Crystal  System  Functional  Remark  Result
amorphous In-Ga-Zn-O (In:Ga:Zn = 10:1:1)  In atom (bonded to 6 O; 3.79 Å from the defect) at an O vacancy holding one H (charge -1; as H on metal; the missing O was bonded to 2 In and 1 Ga; nearest metals In at 1.6 Å, In at 2.1 Å, Ga at 2.4 Å, Zn at 3.6 Å and In at 3.9 Å)  LAK on r2SCAN geometries  such values missed their lab check, which had only other elements; a learned potential made the glass; it may ionize in a larger cell; metals trap two of the electrons, and in HSE06 such forms are almost never as stable as charge +1  ¹¹⁵In NMR quadrupolar coupling parameter C_Q -113 MHz
non-crystalline In-Ga oxide of metal composition In:Ga = 1:1  In atom (bonded to 5 O; 3.81 Å from the defect) at an O vacancy holding one H (charge +1; as H on metal; the missing O was bonded to 1 In and 2 Ga; nearest metals Ga at 1.9 Å, Ga at 1.9 Å, In at 2.4 Å, In at 3.4 Å and Ga at 3.5 Å)  HSE06 on r2SCAN geometries  such values missed their lab check, which had only other elements; a learned potential made the glass  ¹¹⁵In NMR quadrupolar coupling parameter C_Q 218 MHz
amorphous In-Ga-Zn-O (In:Ga:Zn = 3:1:1)  In atom (neighbours O at 2.11, 2.12, 2.18, 2.19 and 2.45 Å; H at 1.85 Å; nearest metal Zn at 3.18 Å; 1.85 Å from the defect) at an O vacancy holding one H (charge -1; as H on metal; the missing O was bonded to 3 In and 1 Zn; nearest metals In at 2.0 Å, Zn at 2.2 Å, In at 2.3 Å, In at 2.3 Å and Ga at 3.0 Å)  HSE06 on r2SCAN geometries  such values missed their lab check, which had only other elements; a learned potential made the glass; it may ionize in a larger cell; metals trap two of the electrons, and in HSE06 such forms are almost never as stable as charge +1; includes a lasting rearrangement of the glass  ¹¹⁵In NMR quadrupolar coupling parameter C_Q 227 MHz; EFG asymmetry parameter η 0.79
non-crystalline In-Zn oxide of metal composition In:Zn = 2:1  In atom (bonded to 5 O; to 6 O without the defect; 2.93 Å from the defect) at an O vacancy (charge 0; the missing O was bonded to 3 In and 1 Zn; nearest metals In at 1.6 Å, Zn at 1.8 Å, In at 2.0 Å, In at 2.9 Å and In at 3.7 Å)  r2SCAN  such values missed their lab check, which had only other elements; a learned potential made the glass; includes a lasting rearrangement of the glass  ¹¹⁵In NMR quadrupolar coupling parameter C_Q 305 MHz; EFG asymmetry parameter η 0.43